Compound; Space group; Case; Method; Result
α-bismuth; -; -; DFT-PBE; lowest optical phonon at the zone centre (negative if imaginary) 74.25 cm⁻¹
W3Mo5N8; P-6m2; -2.25% biaxial strain in the (0001) plane, other dimensions held; DFT-r2SCAN; "density of states within about 0.4 eV of the Fermi level 0.346 states/eV per atom; energy relative to the unstrained cell 30.76 meV/atom; mean in-plane stress, positive in tension -22.45 GPa"